First-principles data

- kotulskite (PdTe) (space group P63/mmc): DFT (r2SCAN) G-modulus 20 GPa, E 56 GPa
- Pd13Co2Ti3Hf2 (space group P4/mmm): DFT (r2SCAN) G-modulus 94 GPa, E 243 GPa